Simulation summary

Calculations on monoclinic Sc2GaN3 in No. 8 with GGA-PBEsol yield an electron effective mass of 0.62 m_e. With GGA-PBE, we obtain for rhombohedral InGaAl2O6 in No. 146 (+1.5% [11-20] uniaxial strain) an electron effective mass of 0.29 m_e.